Simulation summary

H3PO4-assisted hydrolysis of the Si–N bond in the silicon nitride cluster model Si(NHSiH3)F2-NHSiH3 in aqueous solution, 3 further explicit waters, etchant at 1 mol/L, associative path; ωB97M-V/C-PCM//B3LYP-D4 (remark: this method missed its lab check; ωB97M-V's Si-N barriers are far below those from measured etch rates); Gibbs free energy of activation ΔG‡ at 25 °C for the greatest climb from the reactants or any previously reached minimum 74.6 kJ/mol; common logarithm of the transition-state theory (TST) rate per bond per second in 1 molar etchant at 25 °C -0.3
aqueous oxidation of the Si-H bond of Si(NH2)3-H (a cluster model of hydrogen-rich nitride or polysilazane) by peracetic acid, 3 further explicit waters, etchant at 1 mol/L, multistep oxidation; ωB97M-V/SMD//B3LYP-D4 (remark: this method missed its lab check; probably overstates the barrier, as another protonated group would leave first); Gibbs free energy of activation ΔG‡ at 25 °C for the greatest climb from the reactants or any previously reached minimum 54.0 kJ/mol; common logarithm of the transition-state theory (TST) rate per bond per second in 1 molar etchant at 25 °C 3.3; log_10 of the per-bond second-order Eyring rate constant (M⁻¹ s⁻¹) at 25 °C in the dilute limit 7.0
Ti silicate Ti-O scission by H2O2(aq) (cluster model Ti(OH)3-OSi(OH)3, no O-O scission), 3 further explicit waters, etchant at 1 mol/L, an alternative to the lowest path found, a path on which the metal first binds the new group; LC-ωPBE-D3(BJ)/SMD//B3LYP-D4 (remark: this method missed its lab check; the metal has fewer neighbors than in many solids, so may react far more easily than its film; the metal may hold too few waters; ωB97M-V's barriers on metals are below measured ones; forms with a further bridge, which can be much lower, were left out); Gibbs free energy of activation ΔG‡ at 25 °C for the greatest climb from the reactants or any previously reached minimum 62.7 kJ/mol
the aqueous cleavage of the Si-O bond of Si(OH)3-OH by H3PO4 with H3O⁺, 3 further explicit waters, etchant at 1 mol/L, its parts already together, associative path; ωB97M-V/C-PCM//B3LYP-D4 (remark: this method missed its lab check); Gibbs free energy of activation ΔG‡ at 25 °C for the greatest climb from the reactants or any previously reached minimum 47.9 kJ/mol; log10 of the reaction rate per bond in 1/s from the Eyring equation at 25 °C with the preassociated etchant complex at 1 M 4.4